Computed values

Task: estimate the TPSSh result for ordered Hg₀.₇₅Zn₀.₂₅Se₀.₅S₀.₂₅Te₀.₂₅ [Cm, monoclinic] (remark: doubtful: it includes the strain energy of another functional's geometry).
Answer: E_mix (ref. Hg₃ZnS₃Te and Hg₃ZnSe₃Te, both R3m) 1.834 meV atom⁻¹